A (11-20) slab of Ti<sub>4</sub>SnPN<sub>2</sub> (P-6m2, no. 187) (d<sub>slab</sub> = 4.7 Å) was studied in rev-vdW-DF2, where its work function equals 3.8 eV.
Within optPBE-vdW, a slab model of the (101) surface of Zr<sub>4</sub>GaSi (ca. 8 Å thick, in the ordered crystal's own setting) is found to have an electronic density of states near the Fermi level (within about 0.2 eV) of 0.944 states/eV per atom.